cubic U3Si by hybrid DFT (HSE06) → computed band-gap energy 0.00 eV; vs observed: U3Si (I4/mcm): band gap = 0 eV (metallic, no gap)
BeCu2PbSe4 [Ama2, no. 40], +3% shear, axes [010] and [001] by DFT (r2SCAN) → mean nearest-neighbor separation 2.361 Å, distance from selenium to the closest atom in its first coordination shell 2.259 Å, d_max from Se to its first coordination shell 2.469 Å
AgSbSe [Pnma], +1.6% uniaxial strain along [001] by DFT (r2SCAN) → elastic strain energy 0.588 meV atom⁻¹, uniaxial stress (+ tensile, − compressive) 0.411 GPa
SrIn [P63/mmc] by DFT (r2SCAN) → computed band-gap energy 0.00 eV
RbFeO6I [P312, no. 149], under 5 GPa by hybrid DFT (HSE06) → net magnetization 0.22 μB per atom
CrAlF6 [Fm-3m, no. 225] by Hartree-Fock → largest local spin magnetic moment μ_spin 2.915 μB
BaMgAgGa [R3m], +1.2% uniaxial strain along [0001] by N12 (remark: doubtful) → elastic strain energy 0.484 meV atom⁻¹
YTaN2O [Pmc21, no. 26], under 5 GPa by DFT (r2SCAN) → volume per atom 12.7 Å³ per atom